DFT results

orthorhombic Li2AgAlN2 in Pmn21, no. 31, neutral vacancy on the Ag sublattice (VAg), 24-atom cell, μ_i = μ_i(pure element) by MACE-MPA-0 (machine-learned potential) → formation enthalpy -0.79 eV
monoclinic gallium sesquioxide by PBE → minimum nearest-neighbour distance 1.860 angstrom